{"compound": "vacuum-separated ZrO2 (101) slab containing 6 cation planes and constructed from the tetragonal structure (space group P42/nmc)", "system": "indexed on a 3.6 × 3.6 × 5.2 Å cell, with 2 H2O taken up on each face, doped with 1 Si for Zr per 45 Å² cell, dopants in the second cation layer", "method": "one-shot HSE06 on r2SCAN+rVV10 orbitals and geometries", "remark": "the same calculation in r2SCAN+rVV10 missed its lab check", "seg. energy vs. mid-slab position (negative = favourable) [eV per Si]": -0.527}